We ran DFT-r2SCAN on an O atom (neighbours Zn at 1.91 Å (which has 4 O), Zn at 1.97 Å (3 O), In at 2.04 Å (4 O); 2.39 Å from the defect) at an O vacancy (charge 0; the missing O was bonded to 2 In and 2 Zn; nearest metals Zn at 1.6 Å, Zn at 1.8 Å, In at 1.8 Å, In at 2.5 Å and Zn at 3.7 Å) in amorphous indium gallium zinc oxide with an atomic ratio of In:Ga:Zn = 3:1:1 (remark: such values missed their lab check; a learned potential made the glass) and found that its C_Q(¹⁷O) is 5.06 MHz and its quadrupolar asymmetry is 0.72.
When an O atom (bonded to 1 In and 2 Ga; 3.38 Å from the defect) at an O vacancy (charge +2; the missing O was bonded to 3 Ga; nearest metals Ga at 1.7 Å, Ga at 2.3 Å, Ga at 2.3 Å, Ga at 3.4 Å and Ga at 3.6 Å) in amorphous In-Ga-Zn oxide (In:Ga:Zn = 1:4:1) is calculated with DFT-r2SCAN (remark: such values missed their lab check; a learned potential made the glass; the sign means little, as η is near 1), the C_Q(¹⁷O) is -3.04 MHz and the quadrupolar asymmetry is 0.90.
When an O atom (bonded to 3 Ga; 2.43 Å from the defect) at an O vacancy with one H 3.2 Å away (charge -1; as H on metal; the missing O was bonded to 3 Ga; the metals nearest to the vacant site are Ga at 1.6 Å, In at 1.8 Å, Ga at 2.1 Å, Ga at 3.1 Å and Ga at 3.4 Å) in amorphous InGaO_x (In/Ga = 1/5) is calculated with DFT-r2SCAN (remark: such values missed their lab check; a learned potential made the glass; metals trap two of the electrons, and in HSE06 such forms are almost never as stable as charge +1), the C_Q(¹⁷O) is 6.44 MHz and the quadrupolar asymmetry is 0.18.
When an O atom (bonded to 2 In and 2 Zn; 3.09 Å from the defect) at an O vacancy (charge +2; the missing O was bonded to 1 In and 3 Zn; nearest metals Zn at 1.8 Å, In at 2.5 Å, Zn at 2.5 Å, Zn at 2.6 Å and In at 3.3 Å) in amorphous In-Zn oxide (In:Zn = 1:2) is calculated with DFT-r2SCAN (remark: such values missed their lab check; a learned potential made the glass; includes a lasting rearrangement of the glass), the C_Q(¹⁷O) is 1.59 MHz and the quadrupolar asymmetry is 0.46.
When an O atom (bonded to 1 Ga and 3 Zn; 3.43 Å from the defect) at interstitial H (charge -1; as a hydroxyl; nearest metals Zn at 2.6 Å, In at 2.6 Å, Ga at 2.6 Å, Zn at 2.6 Å and Ga at 2.7 Å) in amorphous indium gallium zinc oxide with an atomic ratio of In:Ga:Zn = 5:1:3 is calculated with DFT-r2SCAN (remark: such values missed their lab check; a learned potential made the glass; it may ionize in a larger cell; metals trap two of the electrons, and in HSE06 such forms are almost never as stable as charge +1; includes a lasting rearrangement of the glass), the C_Q(¹⁷O) is 3.11 MHz and the quadrupolar asymmetry is 0.53.
When an O atom (bonded to 4 Zn at 1.88 to 1.99 Å) (the lower in coupling of 2 such) in amorphous InZnO_x (In/Zn = 1/3) (pristine, quenched model 6) is calculated with DFT-r2SCAN (remark: such values missed their lab check; a learned potential made the glass), the C_Q(¹⁷O) is -1.47 MHz and the quadrupolar asymmetry is 0.45.
When an O atom (bonded to 2 Ga and 1 Zn; 3.78 Å from the defect) at an O vacancy holding two H (charge 0; as two H on metals; the missing O was bonded to 3 Ga; nearest metals Ga at 1.9 Å, Ga at 2.1 Å, Ga at 2.6 Å, Ga at 3.0 Å and Ga at 3.4 Å) in amorphous Ga-Zn oxide (Ga:Zn = 5:1) is calculated with HSE06 on r²SCAN geometries (remark: such values missed their lab check; a learned potential made the glass; the sign means little, as η is near 1), the C_Q(¹⁷O) is 4.56 MHz.
We ran HSE06 on r²SCAN geometries on an O atom (bonded to 2 In and 2 Zn at 1.98 to 2.18 Å) in amorphous InZnO_x (In/Zn = 1/5) (pristine, quenched model 3) (remark: such values missed their lab check; a learned potential made the glass) and found that its C_Q(¹⁷O) is -1.12 MHz.
We ran DFT-r2SCAN on an O atom (bonded to 3 In and 1 Zn; 2.75 Å from the defect) at an O vacancy (charge +2; the missing O was bonded to 2 In and 1 Zn; nearest metals Zn at 2.3 Å, In at 2.3 Å, In at 2.5 Å, Zn at 3.0 Å and Zn at 3.1 Å) in amorphous InZnO_x (In/Zn = 5/1) (remark: such values missed their lab check; a learned potential made the glass) and found that its C_Q(¹⁷O) is 2.58 MHz and its quadrupolar asymmetry is 0.86.
When an O atom (bonded to 1 Ga and 2 Zn; 3.14 Å from the defect) (the higher in coupling of 2 such) at an O vacancy (charge 0; the missing O was bonded to 1 Ga and 3 Zn; nearest metals Ga at 1.4 Å, Zn at 1.7 Å, Zn at 1.7 Å, Zn at 2.3 Å and Zn at 3.3 Å) in amorphous In-Ga-Zn oxide (In:Ga:Zn = 1:1:2) is calculated with DFT-r2SCAN (remark: such values missed their lab check; a learned potential made the glass), the C_Q(¹⁷O) is 5.57 MHz and the quadrupolar asymmetry is 0.10.
When an O atom (bonded to 1 Ga and 2 Zn at 1.83 to 1.96 Å) in amorphous In-Ga-Zn oxide (In:Ga:Zn = 1:3:6) (defect-free, quenched sample 7) is calculated with DFT-r2SCAN (remark: such values missed their lab check; a learned potential made the glass), the C_Q(¹⁷O) is 5.30 MHz and the quadrupolar asymmetry is 0.73.
We ran HSE06 on r²SCAN geometries on an O atom (bonded to 3 Ga; 3.24 Å from the defect) at an O vacancy (charge +2; the missing O was bonded to 2 Ga and 1 Zn; nearest metals Zn at 1.9 Å, Ga at 2.5 Å, Ga at 2.8 Å, Ga at 2.8 Å and Ga at 3.2 Å) in amorphous GaZnO_x (Ga/Zn = 2/1) (remark: such values missed their lab check; a learned potential made the glass) and found that its C_Q(¹⁷O) is 5.33 MHz.
We ran LAK on r²SCAN geometries on an O atom (bonded to 2 In and 1 Ga; 2.98 Å from the defect) at an O vacancy (charge +2; the missing O was bonded to 3 In; nearest metals In at 2.4 Å, In at 2.6 Å, In at 2.8 Å, In at 2.8 Å and Ga at 2.9 Å) in amorphous InGaO_x (In/Ga = 3/1) (remark: such values missed their lab check; a learned potential made the glass) and found that its C_Q(¹⁷O) is 4.00 MHz.
We ran LAK on r²SCAN geometries on an O atom (bonded to 2 Ga and 1 Zn; 2.81 Å from the defect) at interstitial H (charge -1; as a hydroxyl; nearest metals Zn at 2.3 Å, Zn at 2.4 Å, In at 2.6 Å, Ga at 2.6 Å and Ga at 2.7 Å) in amorphous indium gallium zinc oxide with an atomic ratio of In:Ga:Zn = 2:3:1 (remark: such values missed their lab check; a learned potential made the glass; metals trap two of the electrons, and in HSE06 such forms are almost never as stable as charge +1; includes a lasting rearrangement of the glass) and found that its C_Q(¹⁷O) is 4.21 MHz.
We ran DFT-r2SCAN on an O atom (bonded to 1 In and 2 Ga at 1.87 to 2.14 Å) in amorphous In-Ga oxide (In:Ga = 1:2) (defect-free, quenched sample 7) (remark: such values missed their lab check; a learned potential made the glass) and found that its C_Q(¹⁷O) is 5.66 MHz and its quadrupolar asymmetry is 0.17.
We ran HSE06 on r²SCAN geometries on an O atom (bonded to 3 In and 1 Ga; 3.79 Å from the defect) at interstitial H (charge +1; as a hydroxyl; nearest metals In at 2.5 Å, In at 2.5 Å, Ga at 2.5 Å, Ga at 2.5 Å and In at 2.9 Å) in amorphous indium gallium zinc oxide with an atomic ratio of In:Ga:Zn = 2:1:1 (remark: such values missed their lab check; a learned potential made the glass) and found that its C_Q(¹⁷O) is 2.94 MHz.
We ran HSE06 on r²SCAN geometries on an O atom (bonded to 3 Ga; to 4 Ga without the defect; 2.42 Å from the defect) at an O vacancy (charge +2; the missing O was bonded to 3 Ga; nearest metals Ga at 1.9 Å, Ga at 1.9 Å, Ga at 2.0 Å, Ga at 3.1 Å and Ga at 3.2 Å) in Ga2O3 with an amorphous structure (remark: such values missed their lab check; a learned potential made the glass) and found that its C_Q(¹⁷O) is 3.03 MHz.
We ran DFT-r2SCAN on an O atom (bonded to 1 Ga and 2 Zn; 3.07 Å from the defect) at an O vacancy (charge +2; the missing O was bonded to 4 Zn; nearest metals Zn at 2.1 Å, Zn at 2.4 Å, Zn at 2.6 Å, Zn at 3.0 Å and Ga at 3.2 Å) in amorphous GaZnO_x (Ga/Zn = 1/5) (remark: such values missed their lab check; a learned potential made the glass; includes a lasting rearrangement of the glass) and found that its C_Q(¹⁷O) is 2.66 MHz and its quadrupolar asymmetry is 0.39.
We ran HSE06 on r²SCAN geometries on an O atom (bonded to 4 In; 3.24 Å from the defect) at an O vacancy (charge +2; the missing O was bonded to 3 In; nearest metals In at 2.7 Å, In at 2.7 Å, Ga at 2.8 Å, In at 2.9 Å and In at 3.2 Å) in amorphous InGaO_x (In/Ga = 1/1) (remark: such values missed their lab check; a learned potential made the glass) and found that its C_Q(¹⁷O) is -2.30 MHz.
We ran HSE06 on r²SCAN geometries on an O atom (bonded to 3 In and 1 Zn at 2.08 to 2.15 Å) in amorphous InZnO_x (In/Zn = 2/1) (pristine, quenched model 4) (remark: such values missed their lab check; a learned potential made the glass) and found that its C_Q(¹⁷O) is 2.76 MHz.
We ran LAK on r²SCAN geometries on an O atom (bonded to 1 In, 1 Ga and 2 Zn; 2.90 Å from the defect) at an O vacancy holding one H (charge +1; as H on metal; the missing O was bonded to 1 In, 1 Ga and 1 Zn; nearest metals Ga at 1.9 Å, Zn at 1.9 Å, In at 2.2 Å, Ga at 3.5 Å and Ga at 3.5 Å) in a-InGaZnO4 (cooling rate 3 K/ps) (remark: such values missed their lab check; a learned potential made the glass) and found that its C_Q(¹⁷O) is -1.21 MHz.
When an O atom (bonded to 1 Ga and 3 Zn; 3.60 Å from the defect) at an O vacancy holding one H (charge -1; as H on metal; the missing O was bonded to 2 Ga and 1 Zn; nearest metals Ga at 1.8 Å, Ga at 1.8 Å, Zn at 2.4 Å, Zn at 3.0 Å and Zn at 3.3 Å) in amorphous GaZnO_x (Ga/Zn = 1/1) is calculated with DFT-r2SCAN (remark: such values missed their lab check; a learned potential made the glass; metals trap two of the electrons), the C_Q(¹⁷O) is -3.04 MHz and the quadrupolar asymmetry is 0.38.
When an O atom (bonded to 3 In and 2 Zn; 3.69 Å from the defect) at interstitial H (charge -1; as a hydroxyl; nearest metals Ga at 2.3 Å, Zn at 2.6 Å, In at 2.7 Å, Ga at 2.7 Å and Ga at 3.0 Å) in amorphous In-Ga-Zn oxide (In:Ga:Zn = 3:2:1) is calculated with DFT-r2SCAN (remark: such values missed their lab check; a learned potential made the glass; it may ionize in a larger cell; metals trap two of the electrons, and in HSE06 such forms are almost never as stable as charge +1; the sign means little, as η is near 1), the C_Q(¹⁷O) is 1.20 MHz and the quadrupolar asymmetry is 0.92.
We ran DFT-r2SCAN on an O atom (bonded to 4 In; 3.32 Å from the defect) at interstitial H (charge +1; as a hydroxyl; nearest metals Zn at 2.5 Å, In at 2.8 Å, In at 2.9 Å, In at 3.0 Å and In at 3.0 Å) in amorphous In-Ga-Zn oxide (In:Ga:Zn = 10:1:1) (remark: such values missed their lab check; a learned potential made the glass; the structure isn't a minimum in HSE06; includes a lasting rearrangement of the glass) and found that its C_Q(¹⁷O) is 1.45 MHz and its quadrupolar asymmetry is 0.84.